- CH2CH2OH adsorbate on molybdenum (110) with ethylbenzene preadsorbed at an areal density of 1.7 nm⁻², 1.75 nm² cell, PhEt: ethylbenzene: rev-vdW-DF2 (remark: the search may have missed a lower arrangement of the layer) O-H bond length within the adsorbate 0.98 Å